Computed values

Sr3PtBi2 in Pnma, No. 62
functional: r2SCAN+rVV10
elastic shear modulus: 23 GPa
Young's modulus E: 57 GPa

CuHg2Cd8MoTe8Se4 in Cm
functional: r2SCAN+rVV10
E_form: -0.36 eV/atom

TlBaI3 in Pnma
functional: DFT-r2SCAN
ρ_calc: 5.33 g/cm^3
energy above the lowest-energy combination of other phases: 4 meV atom⁻¹
cohesive energy (E_coh): 3.13 eV/atom

Sc5Pt2In4 in Pbam, No. 55, (100) face
functional: DFT-r2SCAN
work function φ: 3.64 eV

Co2GeSi in P21, No. 4, compare: mixture
functional: LDA against the same mixture relaxed again
LDA decomposition energy (compound minus competing-phase mixture): 17 meV atom⁻¹

Se16O31 in C2, No. 5
functional: r2SCAN+rVV10
K0: 31 GPa

W2Pd in C2/m, No. 12
functional: DFT-r2SCAN
K0: 261 GPa

Sc2NiGe6 in Cmce, No. 64
functional: DFT-r2SCAN
ρ_calc: 6.19 g/cm^3
energy above the lowest-energy combination of other phases: 3 meV atom⁻¹
cohesive energy (E_coh): 4.48 eV/atom
total density of states (TDOS) at EF: 0.21 per eV per atom

Ac5OsS4 in I4/m, No. 87
functional: DFT-r2SCAN
calculated Eg: 0.00 eV

UZrC2 in Fd-3m
functional: DFT-r2SCAN
K0: 164 GPa

PtTi9O20 in I-4, No. 82, (211) face, on: cation
functional: DFT-r2SCAN
H2O adsorption energy at a metal or metalloid cation site: -1.54 eV
NH3 adsorption energy at a metal or metalloid cation site: -2.34 eV
ΔΔE_ads(H2O − NH3) at a metal/metalloid ion site: 0.81 eV

ZrOS in P213
functional: DFT-r2SCAN
ρ_calc: 4.94 g/cm^3
energy above the lowest-energy combination of other phases: -30 meV atom⁻¹
cohesive energy (E_coh): 6.63 eV/atom
lab value: density = 4.87 g/cm³ (cubic)